| Compound | Symmetry | Case | Method | Work function φ [eV] |
|---|---|---|---|---|
| CoPdSi2(100) surface | P21, monoclinic | 4.6 Å thick film | DFT (r2SCAN) | 4.7 |